Simulation summary

## bare monoclinic-phase ZrO$_{2}$ ($\bar{1}$11) substrate, C atom (in CH3O; bonded to 3 H and O) of reacted SiMe3(OMe) (split into C3H9Si (on O) and CH3O (on Zr)), θ = 0.75 nm⁻²
r²SCAN ΔSCF on r²SCAN+rVV10 geometries results
remark: its lab check passed, but had no case like this; other products may be lower
C 1s BE (vs. E$_{vac}$ of the adsorbate-free surface, one-point calibration to experiment): 291.09 eV

## amorphous mixed oxide of indium, gallium and zinc in the atomic proportions 2:3:1, In atom (bonded to 5 O; 3.02 Å from the defect) at an O vacancy holding one H (charge +1; as H on metal; the missing O was bonded to 1 In and 2 Ga; nearest metals Ga at 1.6 Å, In at 2.5 Å, Ga at 2.8 Å, Ga at 2.8 Å and In at 3.2 Å)
LAK on r²SCAN geometries results
remark: such values missed their lab check, which had only other elements; a learned potential made the glass; includes a lasting rearrangement of the glass
¹¹⁵In quadrupole coupling C_Q (eQV_zz/h): 170 MHz

## gaseous Al(C5Me5)Me2, name: dimethyl(pentamethylcyclopentadienyl)aluminium
binary-encounter-Bethe (BEB) theory on G0W0 levels//ωB97X-D3(BJ) results
remark: not checked against measurements
total cross section for ionization by electron impact at 8 eV: 0.115 Å²
total cross section for ionization by electron impact at 10 eV: 1.02 Å²
total cross section for ionization by electron impact at 12 eV: 2.40 Å²
total cross section for ionization by electron impact at 15 eV: 6.22 Å²
total cross section for ionization by electron impact at 20 eV: 14.7 Å²
total cross section for ionization by electron impact at 30 eV: 26.6 Å²

## freestanding rutile-type TiO$_{2}$ (P42/mnm) nanosheet with (110) faces and a thickness of 6 cation layers, p(2×1), clean surfaces, 1 Al on Ti sites plus 1 H interstitial per 38 Å², dopants one cation layer below the surface
r²SCAN+rVV10 results
remark: this method missed its lab check
segregation energy E$_{seg}$ relative to the slab centre (negative = favourable): -0.173 eV per Al

## amorphous mixed oxide of indium, gallium and zinc in the atomic proportions 1:4:1, Ga atom (bonded to 4 O; 2.54 Å from the defect) at interstitial H (charge -1; as a hydroxyl; nearest metals Ga at 2.5 Å, Ga at 2.6 Å, In at 2.8 Å, Ga at 2.8 Å and Ga at 3.6 Å)
r2SCAN results
remark: not checked against measurements; a learned potential made the glass; metals trap two of the electrons, and in HSE06 such forms are almost never as stable as charge +1; without the cell's charged background, about 0.2 eV higher per unit of positive charge; with the core hole its sign may differ
initial-state chemical shift of the Ga 1s binding energy from its mean in the defect-free film: -0.03 eV
initial-state Ga 1s core-level shift (CLS) from the same atom's binding energy in the pristine structure: 0.11 eV

## quartz (SiO$_{2}$) [P3$_{2}$21], O$_{i}$–P$_{Si}$, total magnetic moment 1 μB for q = 0 and 0 μB for q = -1, metastable configuration at q = -1
r²SCAN + one-dimensional multiphonon theory with HSE06 coupling results
remark: from an extrapolated curve; other routes probably dominate; depends on where the coupling is taken; such values missed their lab check badly, and real capture can be far faster
hole capture cross-section σ$_{p}$ at room temperature via direct multiphonon emission, defect charge q = -1 before capture: 4.4e-18 cm²

## clean Ru(0001), band of the antisymmetric Ru-O stretch of O bonded to three Ru (2 modes per cell) at the reacting site after the step OMe* → O* + CH3* (earlier: OMe is adsorbed alone), supercell cross-section 1.0 nm²
PBEsol results
remark: the product may have lower forms
mean bond distance of the stretching bonds: 1.984 Å

## o-HfO$_{2}$ [Pca2$_{1}$], Ti$_{Hf}$–F$_{O}$, charge 0, spin 1/2, on the O site with 3 Hf at a mean 2.10 Å, about C1 symmetry, nucleus: O with 1 Ti at 2.09 Å and 3 Hf at 2.11 to 2.22 Å, 2.09 Å from the atom with the most spin
HSE06 results
remark: the electron may be partly the host's own
¹⁷O HFC principal value A$_{ii}$ (lowest in magnitude): -4.13 MHz
¹⁷O principal hyperfine coupling constant (middle by magnitude): 4.14 MHz
largest-magnitude principal value of the ¹⁷O hyperfine tensor: 5.10 MHz
core correction A$_{1c}$ to the ¹⁷O Fermi-contact hyperfine coupling: 0.93 MHz

## the reaction SiHCl3* → SiCl3* + H* on Ru/Si-terminated CsCl-type RuSi(110) precovered with 3.1 PF3 per nm², 0.97 nm² cell
harmonic transition-state theory on RPBE//rev-vdW-DF2 results
remark: may be too fast, as any rise to the separated fragments isn't counted; the reactant is unbound in this method, so this means little
log10 of the forward rate coefficient in s⁻¹ at 200 °C: -0.5
log10 of the forward rate coefficient in s⁻¹ at 300 °C: 1.5
log10 of the forward rate coefficient in s⁻¹ at 400 °C: 3.0

## gallium at the coincidence-lattice interface of copper (111) with the oxygen-terminated (0001) face of α-quartz SiO$_{2}$, solute on the most compressed Cu site, one per 0.66 nm², 4:1 cell match, 0° rotation, SiO$_{2}$ strain 2.8% and 2.8%
r2SCAN results
remark: not checked against measurements; an idealized interface, with no sites tried inside the SiO2
segregation energy from substitutional solution in bulk copper (negative when the solute is bound): 0.07 eV

## TiC [Fm$\bar{3}$m], argon interstitial migration, Ar on the C site with that atom kicked out in the ground state, at the highest saddle point for 3D diffusion, where Ar has 3 Ti and 4 C neighbors and host C is off-lattice
r2SCAN results
remark: rough, from a coarse k-mesh
trace of the relaxation volume tensor: 31.5 Å^3

## clean Mo(110), band of the O-C stretch of CH3 bonded to O (one mode per cell) at the reacting site before the step OMe* → H2C=O* + H* (earlier: OMe is adsorbed alone), supercell cross-section 1.1 nm²
r²SCAN+rVV10 results
remark: not checked against measurements
I$_{IR}$ per cell (E ⊥ surface): 48 km/mol

## elementary step H$_{2}$O$_{2}$* + Cl* ⟶ OOH* + HCl* on Cl-precovered Rh(111) at 6.0 Cl per nm², cell cross-section 1.01 nm^2
optB88-vdW//rev-vdW-DF2 results
remark: not checked against measurements; an adsorbed state may be short-lived
ΔE$_{r}$ (each adsorbed species calculated separately): 0.94 eV

## amorphous In-Zn oxide (In:Zn = 1:1), Zn atom (with a share of the trapped electrons; neighbours O at 1.95, 1.98 and 2.06 Å; nearest metal In at 2.75 Å; 2.77 Å from the defect) at interstitial H (charge -1; as a hydroxyl; nearest metals Zn at 2.4 Å, Zn at 2.5 Å, Zn at 2.8 Å, Zn at 2.8 Å and Zn at 2.8 Å)
LAK ΔSCF on r²SCAN geometries results
remark: not checked against measurements; a learned potential made the glass; it may ionize in a larger cell; metals trap two of the electrons, and in HSE06 such forms are almost never as stable as charge +1; without the cell's charged background, about 0.2 eV higher per unit of positive charge
E$_{B}$(Zn 2p) − ⟨E$_{B}$(Zn 2p, defect-free film)⟩: -0.23 eV

## Si(110)–H surface, band of the Ge-H stretch of GeH bonded to three Si (2 modes per cell) at the reacting site before the step H* + H* → H2(g) (at two top atoms that face each other across a trough (Ge-H and Ge-H)), supercell cross-section 1.3 nm²
r²SCAN+rVV10 results
remark: not checked against measurements
I$_{IR}$ per cell (E ⊥ surface): 31 km/mol

## β-Ga2O3 [C2/m], In on Ga's site next to Sn on Ga's site, charge +1, on the Ga site with 6 O at 1.94 to 2.07 Å, atom: O with 2 Ga at 1.89 to 2.12 Å, 1 Sn at 2.10 Å and 1 In at 2.19 Å, 2.1 Å from the defect
r2SCAN results
net Bader charge on O in the ground state: -1.31 e
shift in the QTAIM atomic charge of O from its value in the defect-free crystal: 0.00 e